We ran r2SCAN+rVV10 on Re-substituted 2H-MoS₂ (P63/mmc, 12.5% of the Mo sublattice, 2.3×10²¹ dopants/cm³) (bulk layered crystal, periodic array of neutral dopants, at the undoped r2SCAN+rVV10 lattice, site symmetry -6m2) (remark: not checked against measurements) and found that its mean nearest-neighbor distance of Re is 2.386 Å, its displacement of Re from the lattice site is 0.00 Å and its mean nearest-neighbor distance of the replaced atom in the undoped host is 2.405 Å.
When 2H-MoSe₂:Re (P63/mmc, [Re] = 3.2×10²⁰ cm⁻³, 2% of Mo sites) (bulk layered crystal, periodic array of neutral dopants, at the undoped r2SCAN+rVV10 lattice, site symmetry -6m2) is calculated with r2SCAN+rVV10 (remark: not checked against measurements), the mean nearest-neighbor distance of Re is 2.511 Å, the displacement of Re from the lattice site is 0.00 Å and the mean nearest-neighbor distance of the replaced atom in the undoped host is 2.530 Å.